First-principles data

## D019 Zr₃Al
rSCAN results
remark: doubtful: it includes the strain energy of another functional's geometry
ΔHf: -0.32 eV/atom